Simulation summary

Within r²SCAN+rVV10, the (011)-oriented head-to-tail 90° domain wall in the Pca21 phase of ZrO$_2$ (a twin that exchanges b and c, by the operation (a,c,-b)) is found to have a Zr mean bond length (domain interior) of 2.160 Å, a mean bond length of Zr at the wall of 2.177 Å and a d$_{mean}$(Zr) at the domain-wall-motion transition state of 2.189 Å.